Pt$_{0.15}$Mo$_{0.85}$S$_{2}$ (No. 160), substitutionally disordered alloy | r2SCAN+rVV10 | mean nearest neighbour distances (Mo–S) 2.41 Å | mean nearest neighbour distances (Pt–S) 2.54 Å
Cr$_{0.381}$Mo$_{0.619}$Si$_{2}$ (No. 180), substitutionally disordered alloy | r2SCAN | mean nearest neighbour distances (Mo–Si) 2.59 Å | mean nearest neighbour distances (Cr–Si) 2.55 Å
Bi2Fe2Al2O9 (Pbam), random alloy | r2SCAN+U | mean nearest neighbour distances (Fe–O) 1.96 Å | mean nearest neighbour distances (Al–O) 1.86 Å
Sr$_{2}$V$_{0.5}$Mn$_{0.5}$O$_{4}$ (No. 139), substitutionally disordered alloy | r2SCAN+U | mean nearest neighbour distances (V–O) 1.92 Å | mean nearest neighbour distances (Mn–O) 1.94 Å
Sc$_{0.75}$La$_{0.25}$VO$_{4}$ (No. 141), substitutionally disordered alloy | r2SCAN | mean nearest neighbour distances (La–O) 2.47 Å | mean nearest neighbour distances (Sc–O) 2.27 Å
LuRh$_{0.25}$V$_{0.75}$O$_{3}$ (No. 62), substitutionally disordered alloy | r2SCAN+U | mean nearest neighbour distances (V–O) 2.01 Å | mean nearest neighbour distances (Rh–O) 2.05 Å
Mg$_{0.745}$Pb$_{0.255}$S (No. 225), substitutionally disordered alloy | r2SCAN+rVV10 | mean nearest neighbour distances (Pb–S) 2.86 Å | mean nearest neighbour distances (Mg–S) 2.66 Å
Hf0.481Zr0.519Se2 (P-3m1), random alloy | r2SCAN+rVV10 | mean nearest neighbour distances (Hf–Se) 2.67 Å | mean nearest neighbour distances (Zr–Se) 2.69 Å
InSb$_{0.378}$As$_{0.622}$ (No. 216), substitutionally disordered alloy | r2SCAN+rVV10 | mean nearest neighbour distances (In–As) 2.65 Å | mean nearest neighbour distances (In–Sb) 2.80 Å
Zr$_{0.119}$Sn$_{0.881}$O$_{2}$ (No. 136), substitutionally disordered alloy | r2SCAN | mean nearest neighbour distances (Sn–O) 2.07 Å | mean nearest neighbour distances (Zr–O) 2.10 Å
Zn0.625Mg0.375GeAs2 (I-42d), random alloy | r2SCAN | mean nearest neighbour distances (Zn–As) 2.47 Å | mean nearest neighbour distances (Mg–As) 2.58 Å
NiRh$_{0.75}$Mn$_{0.25}$F$_{6}$ (No. 148), substitutionally disordered alloy | r2SCAN+U | mean nearest neighbour distances (Mn–F) 1.82 Å | mean nearest neighbour distances (Rh–F) 1.92 Å
AlP$_{0.509}$Sb$_{0.491}$ (No. 216), substitutionally disordered alloy | r2SCAN+rVV10 | mean nearest neighbour distances (Al–Sb) 2.63 Å | mean nearest neighbour distances (Al–P) 2.41 Å
Ba$_{2}$Ta$_{3.5}$Nb$_{11.5}$O$_{32}$ (No. 148), substitutionally disordered alloy | r2SCAN | mean nearest neighbour distances (Ta–O) 2.03 Å | mean nearest neighbour distances (Nb–O) 2.04 Å
ZnVRhO4 (I41/amd), random alloy | r2SCAN+U | mean nearest neighbour distances (V–O) 2.03 Å | mean nearest neighbour distances (Rh–O) 2.05 Å
Ti$_{3}$Al$_{0.75}$Si$_{0.25}$C$_{2}$ (No. 194), substitutionally disordered alloy | r2SCAN | mean nearest neighbour distances (Ti–Al) 2.85 Å | mean nearest neighbour distances (Ti–Si) 2.81 Å | mean nearest neighbour distances (Al–Al) 3.06 Å | mean nearest neighbour distances (Al–Si) 3.07 Å | mean nearest neighbour distances (Si–Si) 3.21 Å